compound	space group	system	method	remark	result
B-Nb2O5	C2/c, monoclinic	Se-for-O substitution, occupying 8f with 2 Nb neighbours at an average 1.94 Å	HSE06	-	shortest Se–Nb separation, defect charge 0 2.28 Å; displacement of Se from the lattice site in charge state 0 0.57 Å
hydrogen-terminated germanium (111) with one hydrogen atom on every surface atom	-	band of the symmetric C-H stretch of CH3 bonded to N (6 modes per cell) at the reacting site after the step Ge-H* + Hf(NMe2)4 → Ge-Hf(NMe2)3* + HNMe2, computational cell 1.2 nm² in area	PBEsol	the product may have lower forms	mean length of the bonds involved in the stretch 1.111 Å